rev-vdW-DF2 run on dissociation of adsorbed NiI2 into NiI* and I* on Al-terminated Ni2Al3(10-11) finished: Ni-I bond length in the transition state (breaking bond) = 3.85 Å, ν‡ (magnitude of the imaginary frequency, fixed slab) = 16 1/cm, net Bader charge on the adsorbate in the activated complex = -2.80 e, ZPE correction to Ea,fwd = 0.00 eV